TM predicts that bismuth iron oxide (space group Pm) (remark: not the ground state) has a formation enthalpy of -1.30 eV atom⁻¹.

r²SCAN predicts that Mg$_3$PtPd$_2$ (space group P4/mmm) has a formation enthalpy of -0.79 eV atom⁻¹.